When hexagonal AgSnN (No. 186) is calculated with DFT-r2SCAN, the mean atomic volume is 16 A^3/atom.